Calculated properties

| formula | symmetry | case | theory | remark | CBM effective mass [m0] |
|---|---|---|---|---|---|
| ordered Mg0.25Cd0.75S0.25Te0.75 | P3m1, trigonal | - | optB86b-vdW | - | 0.10 |
| MgI2 | R-3m | - | MS1 | - | 0.58 |
| In2Ga2SSe3 | Pm | - | r2SCAN+D3(BJ) | - | 0.17 |
| Ga5PAs3Sb | Cm | - | HISS+SOC | - | 0.08 |
| Cu2CdSiS3Se | Cm, monoclinic | - | r2SCAN+D3(BJ)-ATM | - | 0.19 |
| Y3NbO7 | C222_1, orthorhombic | - | DFT-PBEsol | - | 1.13 |
| Na4AgCl5 | R-3m, rhombohedral | - | DFT-HSE06 | - | 0.45 |
| barium platinate (BaPtO3) | C2/m, monoclinic | - | mBJ | - | 1.22 |
| Rb2AuCuTe2 | C2/m, monoclinic | - | MGGAC | - | 0.38 |
| Ge3AsP2 | C2/m, monoclinic | sheet, number of layers: 1 | DFT (LDA) | - | 0.25 |
| Ba2CuAsO | P2_1/m, monoclinic | - | SOGGA11 | doubtful | 0.80 |
| ordered GaTe0.5S0.5 | P6_3mc, hexagonal | - | rVV10 | - | 0.22 |
| strontium iodide (SrI2) | R-3m, rhombohedral | sheet, thickness of 3 layers | HISS | - | 0.54 |
| Mg2Sn2GeO8 | C2 | - | BLYP | - | 0.32 |
| Ac4Cd4As3PO4 | I4mm, tetragonal | - | DFT-r2SCAN | - | 0.18 |
| ScHfTaO6 | P4_2nm, tetragonal | - | MS0 | - | 1.57 |
| Ca2LaInS4 | P2/m, monoclinic | - | DFT-HSE06 | - | 0.52 |
| ordered BeZn2.5Hg1.5Te5 | Pm, monoclinic | - | DFT-PBEsol | - | 0.06 |
| BeCd2ZnTe4 | Cm, monoclinic | - | DFT-HSE06 | - | 0.13 |
| Mg8N4HF3 | R-3m, rhombohedral | - | optB88-vdW | - | 0.58 |
| Na4La2TcReN8 | C2, monoclinic | - | rVV10 | - | 0.81 |
| ordered Ru2Si1.5Ge1.5 | C222, orthorhombic | - | DFT-PBEsol | doubtful: the gap is so narrow that the bands may be inverted | 1.60 |
| In2S3 | Cm | sheet, 3 layers | TPSS | doubtful | 0.40 |
| FeC6Sn2N6 | P-3, trigonal | - | rVV10 | - | 1.55 |